r2SCAN+rVV10 gives rhombohedral Mn₃SnTe₄ [R-3m, no. 166] a hole mass in the heaviest direction of 0.70 mₑ, a holes' distance to the next band at their edge of 0.62 eV, an electrons' least distance to the next band, among the states near their edge of 0.03 eV and a holes' least distance to the next band, among the states near their edge of 0.28 eV.
r2SCAN+rVV10 gives trigonal Mg₃Sb₂ [P-3m1, no. 164] a hole mass in the heaviest direction of 1.08 mₑ, a holes' distance to the next band at their edge of 0.42 eV, an electrons' least distance to the next band, among the states near their edge of 0.97 eV, a holes' least distance to the next band, among the states near their edge of 0.32 eV, a distance from the electrons' edge to the other spin's of 0.00 eV and a distance from the holes' edge to the other spin's of 0.00 eV. When it is measured, the hole mass is 0.57 m_e (approximate).
r2SCAN+rVV10 gives Ag2ZnTeI2 [Pmn21] a hole mass in the heaviest direction of 1.70 mₑ, a holes' distance to the next band at their edge of 0.03 eV, an electrons' least distance to the next band, among the states near their edge of 1.01 eV, a holes' least distance to the next band, among the states near their edge of 0.02 eV, a distance from the electrons' edge to the other spin's of 0.00 eV and a distance from the holes' edge to the other spin's of 0.00 eV.
r2SCAN+rVV10 gives monoclinic GeIrSe [P2₁/c, no. 14] a hole mass in the heaviest direction of 0.93 mₑ, a holes' distance to the next band at their edge of 0.64 eV, an electrons' least distance to the next band, among the states near their edge of 0.67 eV, a holes' least distance to the next band, among the states near their edge of 0.00 eV, a distance from the electrons' edge to the other spin's of 0.00 eV and a distance from the holes' edge to the other spin's of 0.00 eV.
r²SCAN predicts that CaPb2GeS4 [R-3m] has a hole mass in the heaviest direction of 0.42 mₑ, a holes' distance to the next band at their edge of 0.95 eV, an electrons' least distance to the next band, among the states near their edge of 1.00 eV, a holes' least distance to the next band, among the states near their edge of 0.70 eV and a greatest mass of either carrier in any direction of 0.67 mₑ.
r²SCAN predicts that trigonal Ga₃AsP₂ [P3m1, no. 156] has a hole mass in the heaviest direction of 1.213 mₑ, a holes' distance to the next band at their edge of 0.00 eV and a complexity factor of the electrons of 5.4.
r²SCAN predicts that Ga3AsS2 [P3m1] (remark: or more) has a hole mass in the heaviest direction of 50 mₑ.
r²SCAN gives monoclinic Ca₅P₈ [C2/m, no. 12] a hole mass in the heaviest direction of 3.00 mₑ, a holes' distance to the next band at their edge of 0.39 eV, an electrons' least distance to the next band, among the states near their edge of 0.38 eV, a holes' least distance to the next band, among the states near their edge of 0.21 eV and a mean mass of the heavier carrier of 0.76 mₑ.
r²SCAN gives orthorhombic SrZnO₂ [Pnma, no. 62] a hole mass in the heaviest direction of 43.424 mₑ and a holes' distance to the next band at their edge of 0.01 eV.
r2SCAN+rVV10 predicts that rhombohedral SrPb₃GeSe₅ [R3m, no. 160] has a hole mass in the heaviest direction of 1.61 mₑ, a holes' distance to the next band at their edge of 0.69 eV, an electrons' least distance to the next band, among the states near their edge of 0.67 eV, a holes' least distance to the next band, among the states near their edge of 0.46 eV and a greatest mass of either carrier in any direction of 1.61 mₑ.
r2SCAN+rVV10 predicts that hexagonal Cd(OH)Br [P6₃mc, no. 186] has a hole mass in the heaviest direction of 23.76 mₑ, a holes' distance to the next band at their edge of 0.00 eV, an electrons' least distance to the next band, among the states near their edge of 2.28 eV, a holes' least distance to the next band, among the states near their edge of 0.00 eV and a mean electron mass within the layers of 0.29 mₑ.
r2SCAN+rVV10 predicts that tetragonal ZnGa₂Se₄ [P-42m, no. 111] has a hole mass in the heaviest direction of 0.98 mₑ, a density-of-states mass of the holes of 2.93 mₑ, a holes' distance to the next band at their edge of 0.32 eV and a holes' least distance to the next band, among the states near their edge of 0.00 eV.
r2SCAN+rVV10 gives monoclinic Sn₅S₂Br₆ [C2/m, no. 12] a hole mass in the heaviest direction of 9.55 mₑ, a holes' distance to the next band at their edge of 0.18 eV, an electrons' least distance to the next band, among the states near their edge of 0.61 eV, a holes' least distance to the next band, among the states near their edge of 0.08 eV and a mean mass of the heavier carrier of 1.21 mₑ.
r²SCAN predicts that Pb2InSbO6 [R3] has a hole mass in the heaviest direction of 2.63 mₑ, a holes' distance to the next band at their edge of 0.22 eV, an electrons' least distance to the next band, among the states near their edge of 3.96 eV, a holes' least distance to the next band, among the states near their edge of 0.05 eV, a distance from the electrons' edge to the other spin's of 0.00 eV and a distance from the holes' edge to the other spin's of 0.00 eV.
r²SCAN predicts that rhombohedral Cs₂Tl₂V₂O₇ [R-3m, no. 166] has a hole mass in the heaviest direction of 2.23 mₑ, a holes' distance to the next band at their edge of 0.77 eV, an electrons' least distance to the next band, among the states near their edge of 0.00 eV and a holes' least distance to the next band, among the states near their edge of 0.66 eV.
r2SCAN+rVV10 predicts that triclinic YP₈I₃ [P-1, no. 2] (remark: or more) has a hole mass in the heaviest direction of 50 mₑ.